Calculated properties

compound  space group  system  method  remark  result
rhombohedral ordered In$_{0.2}$Al$_{0.8}$P$_{0.6}$As$_{0.4}$  R3m, No. 160  (11-20) surface, 4.0 Å thin film  r2SCAN+rVV10  -  electron affinity 3.66 eV
trigonal cobalt iodide (CoI$_2$)  P-3m1, No. 164  -  rev-vdW-DF2  -  density of states within about 0.2 eV of the Fermi level 0.837 states/eV per atom; mean Fermi velocity 2.423 10⁵ m/s; spin polarisation near the Fermi level 97.19 %; largest spin moment on one atom 0.909 μB
trigonal Lu1 Ni3 Sb3 Y2  P3m1, No. 156  (11-20) surface, 4.5 Å thin film  DFT (PBE)  -  surface energy 1.16 J/m²
orthorhombic ordered Zr$_{0.5}$Ti$_{0.5}$Si  Pmn2$_1$, No. 31  -  DFT (PBEsol)  without LO-TO splitting  highest zone-center phonon 434 cm⁻¹